| compound | case | theory | remark | P_ion (formal charges) [μC/cm2] |
|---|---|---|---|---|
| rutile TiO2 with 1 In for Ti and 1 Cl for O in 8 formula units | lowest arrangement found, stress-free, space group Cm, the ideal rutile cell's axes a ≤ b | r²SCAN+rVV10 | not checked against measurements; the cell is polar, so this may be a frozen ferroelectric's response; undoped rutile TiO2 comes out much too soft; includes local shifts around the defects | 18.0 |
| Hf-doped SrTiO3 perovskite (1 Hf replacing Ti per 4 f.u.) | fully strained (001) epi film on LaNiO3, SG P4, pc axes a ≤ b | DFT-LDA | not checked against measurements; for one orientation of the dopants; the cell is polar, so this may be a frozen ferroelectric's response; omits the quantum motion that keeps real SrTiO3 non-polar; includes local shifts around the defects | 13.9 |
| perovskite CaTiO3 | (001) film at +1% biaxial strain, space group P1, pseudocubic axes a ≤ b | r²SCAN+rVV10 | not checked against measurements; functionals disagree on how polar it is; the cell is polar, so this may be a frozen ferroelectric's response | 11.0 |
| rutile TiO2 with 3 Sn for Ti in 8 formula units | one quasi-random cell, stress-free, space group Imm2, the ideal rutile cell's axes a ≤ b | DFT-LDA | not checked against measurements; functionals give different space groups; the cell is polar, so this may be a frozen ferroelectric's response; undoped rutile TiO2 comes out much too soft; includes local shifts around the defects | 7.5 |
| Al-doped SrTiO3 perovskite with 1 Al on Ti sites and 1 interstitial hydrogen per 4 f.u. | lowest-energy config. found, stress = 0, SG P1, pseudocubic a ≤ b ≤ c | DFT-LDA | not checked against measurements; the cell is polar, so this may be a frozen ferroelectric's response; omits the quantum motion that keeps real SrTiO3 non-polar; includes local shifts around the defects | 13.1 |
| rutile TiO2 with 1 Sc for Ti and 1 Cl for O in 8 formula units | lowest arrangement found, stress-free, space group Cm, the ideal rutile cell's axes a ≤ b | r²SCAN+rVV10 | not checked against measurements; the cell is polar, so this may be a frozen ferroelectric's response; undoped rutile TiO2 comes out much too soft; includes local shifts around the defects | 16.0 |
| perovskite SrTiO3 with 5 Zr for Ti in 8 formula units | one quasi-random cell, stress-free, space group P1, pseudocubic axes a ≤ b ≤ c | DFT (PBEsol) | not checked against measurements; the cell is polar, so this may be a frozen ferroelectric's response; omits the quantum motion that keeps real SrTiO3 non-polar; includes local shifts around the defects | 8.8 |
| rutile TiO2 with 1 V for Ti and 1 N for O in 8 formula units | lowest arrangement found, stress-free, space group Cm, the ideal rutile cell's axes a ≤ b | r²SCAN+rVV10 | not checked against measurements; the cell is polar, so this may be a frozen ferroelectric's response; undoped rutile TiO2 comes out much too soft; includes local shifts around the defects | 17.8 |
| periodic stack of TiO2 and SiO2 (101) layers sharing one rutile lattice | 1/1 cation-layer stacking, stress-free, P21 symmetry, ideal rutile axes | DFT (PBEsol) | not checked against measurements; the cell is polar, so this may be a frozen ferroelectric's response; undoped rutile TiO2 comes out much too soft | 16.3 |
| Al-doped rutile TiO2 with 2 Al replacing Ti and 1 O vacancy per 16 formula units | most energetically favorable configuration examined, (100) film epitaxially constrained to the RuO2 lattice, symmetry P1, ideal rutile parent-cell axes | DFT-LDA | not checked against measurements; the rutile cell can't hold a distortion that may lower it; the cell is polar, so this may be a frozen ferroelectric's response; undoped rutile TiO2 comes out much too soft; includes local shifts around the defects | 21.1 |
| anatase TiO2 with 1 Zr for Ti in 8 formula units | (101) film at +2% biaxial strain, space group P1, the ideal anatase cell's axes | r²SCAN+rVV10 | not checked against measurements; the cell is polar, so this may be a frozen ferroelectric's response; includes local shifts around the defects | 2.1 |
| Mg-doped rutile TiO2 with 1 Mg replacing Ti and 1 O vacancy per 8 formula units | space group Cm, lowest-energy configuration sampled, fully relaxed at zero pressure, a ≤ b in the parent rutile frame | DFT-LDA | not checked against measurements; the cell is polar, so this may be a frozen ferroelectric's response; undoped rutile TiO2 comes out much too soft; includes local shifts around the defects | 15.5 |